Calculated properties

molybdenum monophosphide (space group P-6m2), unsupported (11-20) film with a thickness of 0.65 nm, made, slab of 4 atomic layers, ordered Cl adlayer (5.6 atoms/nm²) on the top surface / r2SCAN meta-GGA (remark: magnetic here, unlike the bulk, perhaps spuriously) / z(Cl) − z(highest film atom) 1.52 Å / smallest Cl adatom–Mo nearest-neighbour separation 2.47 Å
CuAu-I ordered In0.5Ga0.5As (space group P-4m2), S_As–V_In, In and Ga in alternate (001) planes (the real alloy is mostly random), charge -2, atom: S with 2 Ga at 2.39 Å and 1 In at 2.58 Å, part of the defect / PBEsol ΔSCF on r2SCAN geometries (remark: such values missed their lab check, which had only other elements; one k-point can split like atoms by about 0.3 eV) / S 2p BE shift referenced to the sulfur-on-arsenic defect with charge +1 -1.00 eV
bare monoclinic HfO2(001), Zn atom (bonded to 2 C, and to 2 O of the surface) of intact adsorbed ZnEt2, coverage 0.95 per nm² / r2SCAN ΔSCF on r2SCAN+rVV10 geometries (remark: not checked against measurements; the surface is metastable, as it has a lower form) / Zn 2p3/2 CLS relative to Zn with 2 C neighbors in gaseous Zn(C2H5)2 -1.57 eV / initial-state part of the Zn 2p3/2 shift (relative to Zn bonded to 2 C in gaseous ZnEt2) -0.23 eV / final-state (screening) part of the Zn 2p3/2 shift (relative to Zn bonded to 2 C in gaseous ZnEt2) -1.34 eV
tetragonal (P42/nmc) phase of ZrO2 with cation-site Y on 3.12% of cation sites and anion-site H on 1.56% of anion sites, unstressed, disorder represented by a single Zr31YO63H quasirandom cell / HSE06 hybrid DFT (remark: the same calculation in r2SCAN+rVV10 missed its lab check) / mean strain-clamped static permittivity, electronic plus ionic 51.6 / minimum principal static dielectric constant (clamped, constant strain) 18.7 / intermediate principal static κ at fixed strain 68.0 / highest principal component of the static clamped-strain permittivity 68.1
threefold-coordinated Si atom with one dangling bond and three O neighbours, near the interface between SiO2 and Si0.75Ge0.25(001) strained to the Si lattice, 3.6 Å into the amorphous SiO2 from interface 2, total charge +1, reaction: Si-H → bare Si + H on a nearby anion / HSE06 hybrid DFT (remark: one path at one site in one model; a carrier stays in the bands, so the reacting atoms have another charge; this method missed its lab check) / barrier for the forward reaction 3.75 eV / reverse barrier 1.23 eV / reaction energy (negative = exothermic) 2.52 eV
CF2 adsorbed on GaN(10-10), with one F on each top Ga and one H on each top N, coverage 1.01 per nm², intact / ωB97M-V//r2SCAN+rVV10 (remark: not checked against measurements; at best metastable, as a reacted form is lower in r2SCAN+rVV10; a bond of the surface opens) / E_slab+ads − E_slab − E_ads,free -0.84 eV
amorphous InGaZnO4 of low density (5.53 g/cm³), O atom (of a hydroxyl; neighbours Zn at 2.03 Å (which has 4 O), Zn at 2.05 Å (4 O), In at 2.47 Å (6 O); H at 0.968 Å; 0.97 Å from the defect) at interstitial H (charge +1; as a hydroxyl; nearest metals Zn at 2.5 Å, Zn at 2.5 Å, In at 2.8 Å, Zn at 3.4 Å and In at 3.5 Å), 1 eV broadening, energy scale calibrated to ZnO's measured peak / LAK with a full core hole on r2SCAN geometries (remark: not checked against measurements; a learned potential made the glass) / peak absorption cross section at the oxygen K edge (1st peak out of 3) 1.43 Mb / cross section at the 2nd of 3 maxima in the O K-edge NEXAFS 0.87 Mb / photoabsorption cross-section σ at the 3rd of 3 O K-edge peaks 0.44 Mb
Si on Ga's site with added H near the interface of Si3N4 on the polar faces of GaN, 5.9 Å inside GaN from interface 1, Si3N4/GaN on the (0001) Ga face / HSE06 hybrid DFT (remark: one site in one model; shallow levels aren't counted; the passivant doesn't stay bonded at the defect) / equilibrium charge state with E_F = E_VBM of GaN 2 e / q(E_F = E_CBM), GaN 0.00 e
GeS2 (amorphous), reaction S-S + CH3OH → S-OCH3 + H-S of one molecule with one S-S bond, site-averaged over 3 representative bonds / r2SCAN on r2SCAN+rVV10 geometries (remark: the same calculation in r2SCAN+rVV10 missed its lab check on reaction energies; a learned potential made the glass) / ΔE_r with respect to the isolated gas molecule and the empty glass host (exothermic if < 0) 1.07 eV
4H-carborundum, Se_C, 4H polytype, charge +1, spin 1/2, on the hexagonal site of C, about Cs symmetry, nucleus: C with 4 Si at 1.87 to 1.89 Å, 3.17 Å from the atom with the most spin / HSE06 hybrid DFT (remark: rough, as it's sensitive to the k-mesh) / carbon-13 contact hyperfine coupling 19.5 MHz / anisotropic ¹³C HFC A_aniso (A∥ = A_iso + 2A_aniso) 1.42 MHz
cubic gallium monophosphide, Cd_Ga–H_i, S = 1/2 center, net charge -1, symmetry ~C3v / PBEsol on HSE06 geometries (remark: this charge is never the stable one) / combined contribution of all cadmium atoms to the net spin magnetisation 0.14 electrons / combined contribution of all gallium atoms to the net spin magnetisation 0.29 electrons / combined contribution of all hydrogen atoms to the net spin magnetisation 0.15 electrons / combined contribution of all phosphorus atoms to the net spin magnetisation 0.42 electrons
COOH adsorbed on Mo(321) with a precoverage of 3.6 N(CH3)2 nm⁻², 1.11 nm² of surface per periodic cell / rev-vdW-DF2 (remark: this method missed its lab check on clean surfaces) / formation energy referenced to gas-phase H2O, CH4 and H2 0.47 eV / ΔE_ads relative to the clean surface (positive = weaker adsorption) 0.10 eV